hybrid DFT (HSE06) predicts that SnPbS2 [Pmc21] has a computed E_gap of 1.3 eV. In the lab, SnPbS2 (Pnma) shows an optical gap of 1.05 eV.